Computed values

1. Si-Si cleavage step in aqueous HF2⁻ etching of the silicon beneath the native oxide (modeled with the Si(OSiH3)(SiH3)2-SiH3 cluster), 3 added explicit waters, c(etchant) = 1 mol/L, along the associative path: ωB97M-V/SMD//B3LYP-D4 (remark: this method missed its lab check; in ωB97M-V/SMD it lies below a neighboring minimum, so is no barrier from that side) Gibbs energy of the second transition state relative to the separated reactants (Si-Si breaks, 25 °C) 69.7 kJ/mol, Gibbs energy of the third transition state relative to the separated reactants (2 H transfers, 25 °C) 73.2 kJ/mol
2. bare Co(0001), Al atom (in AlCl2; bonded to 2 Cl, and to 3 Co of the surface) of the adsorbed product of the step AlCl3 → AlCl2* + Cl*, coverage 1.19 per nm²: r²SCAN ΔSCF on r²SCAN+rVV10 geometries (remark: its lab check passed, but had no case like this; its calibration, in a metal, may not carry over; the product may have lower forms) core-level Al 2p3/2 binding energy (from the Fermi level, calibrated to one measured line) 73.52 eV